Task: estimate the SevenNet-0 (machine-learned potential) result for Os$_{2}$ThSi$_{2}$ in I4/mmm, no. 139 (+3% strain along the [001] axis, no transverse cell relaxation).
Answer: softest optical mode frequency at q = 0 (negative if unstable) 49.67 cm⁻¹

Task: estimate the SevenNet-0 (machine-learned potential) result for Hf2NbCN2 in P-3m1.
Answer: softest optical mode frequency at q = 0 (negative if unstable) 88.47 cm⁻¹

Task: estimate the DFT-LDA result for Sn$_{3}$Si$_{5}$ in P-43m, no. 215.
Answer: softest optical mode frequency at q = 0 (negative if unstable) 71.62 cm⁻¹

Q: What does PET-OMat-S (machine-learned potential) give for GaInPAs in P-4m2, no. 115 ((110)-plane biaxial strain: -3.6%)?
A: The softest optical mode frequency at q = 0 (negative if unstable) is 54.06 cm⁻¹.

Q: What does PBE+D4 give for In$_{4}$TeSe$_{2}$S in P3m1, no. 156?
A: The softest optical mode frequency at q = 0 (negative if unstable) is 18.88 cm⁻¹.

Task: estimate the MACE-MPA-0 (machine-learned potential) result for NbTaNa$_{2}$O$_{6}$ in R3, no. 146.
Answer: softest optical mode frequency at q = 0 (negative if unstable) 89.11 cm⁻¹

Task: estimate the DFT (PBE) result for InBN$_{2}$ in P3m1, no. 156 (P = 6 GPa).
Answer: softest optical mode frequency at q = 0 (negative if unstable) 172.9 cm⁻¹

Q: What does PET-OMat-S (machine-learned potential) give for V$_{2}$ZrHf$_{2}$O$_{10}$ in R3m, no. 160?
A: The softest optical mode frequency at q = 0 (negative if unstable) is 74.10 cm⁻¹.

Task: estimate the GFN1-xTB (tight binding) result for B$_{2}$NP in Cm, no. 8.
Answer: softest optical mode frequency at q = 0 (negative if unstable) 217.2 cm⁻¹

Task: estimate the vdW-DF-C09 result for FeLiN in P6$_{3}$mc, no. 186 (+1.5% strain along the [0001] axis, no transverse cell relaxation).
Answer: softest optical mode frequency at q = 0 (negative if unstable) 51.40 cm⁻¹

Task: estimate the PET-OMat-S+D3(BJ) (machine-learned potential) result for SnMg$_{2}$SiN$_{4}$ in I-4, no. 82 (+1.5% uniaxial strain parallel to [100]).
Answer: softest optical mode frequency at q = 0 (negative if unstable) 223.0 cm⁻¹

Q: What does DFT (PBEsol) give for LaMg$_{4}$NaAs$_{4}$ in P2/m, no. 10?
A: The softest optical mode frequency at q = 0 (negative if unstable) is 80.09 cm⁻¹.

Q: What does DFT (PBEsol) give for Mg$_{2}$Na$_{2}$CS in P4mm, no. 99?
A: The softest optical mode frequency at q = 0 (negative if unstable) is 58.38 cm⁻¹.

Q: What does r2SCAN meta-GGA give for GeSi2 in Imm2 (at 2 GPa)?
A: The softest optical mode frequency at q = 0 (negative if unstable) is 106.1 cm⁻¹.

Q: What does r2SCAN+D4 give for AlGaN$_{2}$ in P3m1, no. 156?
A: The softest optical mode frequency at q = 0 (negative if unstable) is 191.5 cm⁻¹.

Q: What does PET-OMat-S (machine-learned potential) give for TaSi4C5 in P3m1?
A: The softest optical mode frequency at q = 0 (negative if unstable) is 80.53 cm⁻¹.

Q: What does GFN1-xTB (tight binding) give for In$_{3}$PAs$_{2}$ in Imm2, no. 44?
A: The softest optical mode frequency at q = 0 (negative if unstable) is 26.31 cm⁻¹.

Q: What does DFT (PBEsol) give for ZrSnPb$_{2}$O$_{6}$ in P4/mmm, no. 123?
A: The softest optical mode frequency at q = 0 (negative if unstable) is -119.7 cm⁻¹.

Task: estimate the PET-OMat-S (machine-learned potential) result for Al$_{2}$ScIn$_{3}$N$_{6}$ in P31m, no. 157.
Answer: softest optical mode frequency at q = 0 (negative if unstable) 133.2 cm⁻¹

Task: estimate the Stillinger-Weber (force field) result for wurtzite CdTe in P6$_{3}$mc, no. 186 (+1% uniaxial strain parallel to [1-100]).
Answer: softest optical mode frequency at q = 0 (negative if unstable) 47.38 cm⁻¹

Q: What does DFT (PBEsol) give for aragonite-type LaBO$_{3}$ (P = 1.5 GPa)?
A: The softest optical mode frequency at q = 0 (negative if unstable) is 103.4 cm⁻¹.

Q: What does SevenNet-l3i5+D3(BJ) (machine-learned potential) give for NbBiNa$_{2}$O$_{6}$ in R3, no. 146?
A: The softest optical mode frequency at q = 0 (negative if unstable) is 62.64 cm⁻¹.

Task: estimate the DFT (PBEsol) result for InB$_{2}$N$_{3}$ in Cmc2$_{1}$, no. 36 ((100)-plane biaxial strain: -0.75%).
Answer: softest optical mode frequency at q = 0 (negative if unstable) 84.59 cm⁻¹

Task: estimate the DFT (PBEsol) result for BaS$_{2}$ in Cmcm, no. 63.
Answer: softest optical mode frequency at q = 0 (negative if unstable) -45.86 cm⁻¹ and average high-frequency dielectric constant 4.627

Task: estimate the AM05 result for ZnSiN$_{2}$ in P3m1, no. 156.
Answer: softest optical mode frequency at q = 0 (negative if unstable) 165.1 cm⁻¹

Task: estimate the MACE-MPA-0+D3(BJ) (machine-learned potential) result for Mo2SSe2Te in P3m1 (+1.6% biaxial strain in the (0001) plane, other dimensions held).
Answer: softest optical mode frequency at q = 0 (negative if unstable) 14.84 cm⁻¹

Q: What does DFT (PBEsol) give for TiZrSr$_{2}$O$_{6}$ in P4/mmm, no. 123?
A: The softest optical mode frequency at q = 0 (negative if unstable) is -211.8 cm⁻¹.

Task: estimate the r2SCAN meta-GGA result for Pb2SSe in R-3m.
Answer: softest optical mode frequency at q = 0 (negative if unstable) 35.66 cm⁻¹

Task: estimate the DFT (PBEsol) result for CaMgBiF in P4/nmm.
Answer: softest optical mode frequency at q = 0 (negative if unstable) 65.12 cm⁻¹

Task: estimate the r2SCAN+rVV10 result for 2H-WS$_{2}$ ((0001)-plane biaxial strain: +1.5%).
Answer: softest optical mode frequency at q = 0 (negative if unstable) 24.50 cm⁻¹

Task: estimate the DFT (PBE) result for O3-type RuNaO$_{2}$ (-4.5% strain along the [0001] axis, no transverse cell relaxation).
Answer: softest optical mode frequency at q = 0 (negative if unstable) 202.5 cm⁻¹

Q: What does r2SCAN meta-GGA give for a 2D sheet of TiZrSe$_{4}$?
A: The softest optical mode frequency at q = 0 (negative if unstable) is -64.88 cm⁻¹.